When InCu2 [P-3m1] is calculated with vdW-DF-cx, the enthalpy of formation is 0.29 eV/atom. Experimentally, InCu2 (η, P63/mmc) has a formation enthalpy of -24 kJ/mol.
We ran PBE+U on Rb2KNi2O4 [Cmcm] and found that its enthalpy of formation is -1.28 eV/atom.
When Ni3Fe4 [C2/m] is calculated with DFT (LDA) (remark: doubtful: it includes the strain energy of another functional's geometry), the enthalpy of formation is 0.15 eV/atom.
When SrB2MnO6 [R-3] is calculated with PBE+U, the enthalpy of formation is -2.72 eV/atom.
When ordered Mg0.2Zn0.8S [R3m] is calculated with MACE-MPA-0+D3(BJ) (machine-learned potential), the enthalpy of formation is -0.99 eV/atom.
We ran vdW-DF-C09 on HgGaSeTe [P4/mmm] (remark: doubtful: it includes the strain energy of another functional's geometry) and found that its enthalpy of formation is -0.25 eV/atom.
We ran DFT-r2SCAN on TiVCo2Si2 [P2_1/m] (remark: doubtful: it includes the strain energy of another functional's geometry) and found that its enthalpy of formation is -0.66 eV/atom.
We ran SevenNet-l3i5 (machine-learned potential) on YHo3N4 [Pm-3m] and found that its enthalpy of formation is -1.77 eV/atom.
When ordered Mg0.2Zn0.8O [I-4m2] is calculated with SevenNet-0 (machine-learned potential), the enthalpy of formation is -1.70 eV/atom.
We ran PET-OMat-S (machine-learned potential) on TiTa3Ru4 [Cmmm] and found that its enthalpy of formation is -0.43 eV/atom.
We ran DFT-PBEsol on Al3C2F [P-4m2] (remark: doubtful: it includes the strain energy of another functional's geometry) and found that its enthalpy of formation is -0.26 eV/atom.
When CsLuScCAs [P4mm] is calculated with DFT-PBEsol, the enthalpy of formation is -0.39 eV/atom.
When CoPtNi6 [P4/mmm] is calculated with SevenNet-l3i5 (machine-learned potential), the enthalpy of formation is -0.02 eV/atom.
When CoFe2O4 [F-43m] is calculated with DFT-PBE, the enthalpy of formation is -1.07 eV/atom. Experiment gives CoFe2O4 (Fd-3m) a formation enthalpy of -1089 kJ/mol (298 K).
We ran PBEsol+D3 on Mg2CdZn3O6 [P3m1] and found that its enthalpy of formation is -1.95 eV/atom.
We ran DFT-r2SCAN on SrAl2ZrO6 [P4/mmm] and found that its enthalpy of formation is -3.23 eV/atom.